Computed values

Crystal  Space group  System  Theory  Result
Li2AuSb  F-43m, No. 216  +2.4% strain along [111], no Poisson relaxation  DFT-PBEsol  DOS near E_F (about ±0.2 eV) 0.086 states/eV per atom; total energy per atom referenced to zero strain 3.496 meV per atom; uniaxial normal stress (compression negative) 2.829 GPa
Ag3CuNi2Sn2  P-4m2  +0.8% uniaxial strain along [100]  DFT-r2SCAN  DOS near E_F (about ±0.2 eV) 0.418 states/eV per atom